DFT results

HSE06 on r²SCAN geometries gives an In atom (with a share of the trapped electrons; neighbours O at 2.17, 2.19, 2.19 and 2.27 Å; nearest metal In at 2.99 Å; 1.89 Å from the defect) at an O vacancy with one H 2.9 Å away (charge -1; as H on metal; the missing O was bonded to 3 In and 1 Zn; the metals nearest to the vacant site are In at 1.9 Å, In at 2.1 Å, Zn at 2.2 Å, In at 2.2 Å and In at 3.6 Å) in amorphous In-Ga-Zn-O (In:Ga:Zn = 4:1:1) (remark: such values missed their lab check, which had only other elements; a learned potential made the glass; it may ionize in a larger cell; metals trap two of the electrons, and in HSE06 such forms are almost never as stable as charge +1) a quadrupole coupling C_Q of ¹¹⁵In of 246 MHz and a field-gradient asymmetry η of 0.58. HSE06-D3(BJ)//r²SCAN+rVV10 gives the etch step (*O)2Si(OH)2 + HF(g) + HF(g) → (*O)2SiF(OH) + HF(g) + H2O(g) (HF replacing OH, with a second HF as the proton's relay) on hydroxylated α-quartz SiO2(0001) with 9.7 geminal silanols per nm² (A = 1.44 nm² per surface cell) (remark: r2SCAN+rVV10 missed its lab check on barriers) an activation barrier (from the adsorbed state) of 0.99 eV. r2SCAN predicts that a vacancy of O next to a vacancy of O in rhombohedral LaAlO3 (R-3c) (charge +2) (remark: the vacancy's electrons may be shared out unevenly) has a Bader charge of Al (one atom 3.2 Å from the defect's centre) of 2.46 e, a Bader charge of O (one atom 3.3 Å from the defect's centre) of -1.57 e, a Bader charge of O (one atom 3.4 Å from the defect's centre) of -1.57 e, a Bader charge of La (one atom 3.5 Å from the defect's centre) of 2.12 e, a Bader charge of O (mean over 2 atoms 3.5 Å from the defect's centre) of -1.57 e and a Bader charge of O (mean over 2 atoms 3.9 Å from the defect's centre) of -1.57 e. RPBE on rescaled r²SCAN geometries predicts that a free-standing [100] NW (diameter 0.61 nm) of RhSi (Pnma) (12 atoms per unit cell, composition Rh6Si6) (remark: functionals differ widely on its moments) has a density of states at the Fermi level of 0.921 states/(eV atom). RPBE on rescaled rev-vdW-DF2 geometries predicts that a subsurface H interstitial in TiSi(210) (Si/Ti termination) (axes b < c < a, the most weakly bound atom of an adsorbed layer of 10.3 H atoms/nm² (10 per cell), with the others left on the surface, most stable site 2.15 to 4.3 Å deep) (remark: the same calculation in rev-vdW-DF2 missed its lab check on pure metals) has an energy relative to H on the surface of 0.19 eV. r²SCAN+rVV10 gives Pca2₁ Hf0.5Zr0.5O2 with an uncompensated oxygen-vacancy concentration of 1.56% of the O sublattice ((001) film, 0% biaxial strain, Hf16Zr16O63 SQS cell, homogeneous polarization switching via Pbcm with O crossing the cation planes) (remark: this method missed its lab check; real films switch at far lower fields) an intrinsic coercive field from the path's steepest slope (forward) of 15.3 MV/cm and an intrinsic coercive field from the path's steepest slope (backward) of 15.2 MV/cm. r²SCAN with half a core hole predicts that an O atom (neighbours Ga at 1.81 Å (which has 4 O), Ga at 1.85 Å (5 O), Ga at 1.96 Å (3 O); 2.5 Å from the defect) at an O vacancy (charge 0; the missing O was bonded to 2 Ga; nearest metals Ga at 1.4 Å, Ga at 1.6 Å, Ga at 2.7 Å, Ga at 3.6 Å and Ga at 3.6 Å) in non-crystalline Ga2O3 (1 eV broadening, energies calibrated against the measured ZnO peak) (remark: such values missed their lab check; a learned potential made the glass) has an onset of the O K-edge absorption (where the cross-section reaches 0.25 Mb) of 533.12 eV, a centroid of the O K-edge absorption (over 528 to 548 eV) of 539.60 eV, a peak energy of the O K-edge absorption (1st of 3 peaks) of 536.3 eV, a peak energy of the O K-edge absorption (2nd of 3 peaks) of 538.6 eV and a peak energy of the O K-edge absorption (3rd of 3 peaks) of 544.1 eV. HSE06 gives aluminum vacancy near the Al2O3/Al0.25Ga0.75N(0001) interface (in Al0.25Ga0.75N, 3.4 Å from interface 1 (Al0.25Ga0.75N (0001), Ga face, against Al2O3), 4 N neighbours) (remark: one site in one model; this method missed its lab check) an isotropic N-14 hyperfine coupling of the atom with the most spin (charge state 0) of 10.7 MHz. HSE06 predicts that Si on Ge's site next to a vacancy of Ge in rutile GeO2 (P42/mnm) (charge -3, spin 1/2, about C1 symmetry, nucleus: Ge with 6 O at 1.85 to 1.96 Å, 3.66 Å from the atom with the most spin) (remark: the isotropic part lacks core polarization) has an isotropic ⁷³Ge hyperfine coupling a of 1.32 MHz and an axial ⁷³Ge hyperfine coupling b (A∥ = a + 2b) of -0.04 MHz. HSE06 ΔSCF on r²SCAN+rVV10 geometries predicts that a surface O atom (bonded to 3 Zr, and to Si of the adsorbate; 0.9 Å below the adsorbate-free surface's top heavy atom) beside intact adsorbed SiH2I2 on hydroxylated monoclinic ZrO2(-111), with 4.5 bridging OH per nm² (coverage 0.75 per nm²) (remark: its lab check passed, but had no case like this; at best metastable, as a reacted form is lower; a bond of the surface opens) has a core-level O 1s binding energy (from the vacuum level of the adsorbate-free surface, calibrated to one measured line) of 535.14 eV and a core-level O 1s binding-energy shift (relative to the substrate's own line) of 0.51 eV. PBEsol with spin–orbit coupling + Landauer transport predicts that the N-terminated rock-salt TaN(111) / C11b MoSi2(110) junction (lower crystal first, 7:3 ratio of surface cells, max. strain 2.6%, 19° between close-packed directions of adjacent crystals) (remark: the same calculation in r2SCAN missed its lab check on sharp joins of pure metals; an idealized interface; a layer is distorted or partly rebuilt; sensitive to the cell, as the crystal has few channels) has a specific resistance of 21.3 fΩ m². PBEsol gives the band of the antisymmetric deformation of CH3 bonded to N (mixed with the antisymmetric deformation of CH3 bonded to C; scissor of CH2 bonded to C and N; 5 modes per cell) at the reacting site before the step N-Hf(NH2)(NEtMe)2* + NH3 → N-Hf(NH2)2(NEtMe)* + HNEtMe (earlier: Hf(NEtMe)4 binds at N-H and loses NEtMe as HNEtMe, then NH3 replaces the grafted group's NEtMe with NH2, releasing HNEtMe) on β-Si3N4(0001) with 6.0 NH2 and 6.0 NH per nm² (1.5 nm² cell) (remark: such values missed their lab check in r2SCAN+rVV10) a harmonic wavenumber (intensity-weighted mean) of 1416 cm-1.